r²SCAN+rVV10 run on Si2Te [Cmcm] finished: shear modulus G = 22 GPa, modulus of elasticity in tension = 55 GPa
r2SCAN run on Lu₃Tl(202̄1) surface [P6₃/mmc, #194] finished: work function = 3.51 eV